4H-SiC (P6$_{3}$mc), nearest-neighbor V$_{\mathrm{Si}}$–O$_{\mathrm{C}}$ pair, on the hexagonal site of C and the quasi-cubic site of Si, net spin 1 μB at charge +1 and 2 μB at charge 0 by hybrid DFT (HSE06) (remark: may be a broken-symmetry spin state) => ΔQ (+1/0) 0.70 amu^½ Å, largest atomic displacement between the +1 and 0 charge states 0.07 Å
reaction Cu(P(CH3)3)(acac)* → Cu(CH3C(O)CHC(CH2)O)(P(CH3)3)* + H* on Al-terminated θ-CuAl2(001), acac: acetylacetonate by rev-vdW-DF2 (remark: this method missed its lab check; a reactant or product has no intact minimum) => TS energy vs. gas-phase reactant -1.97 eV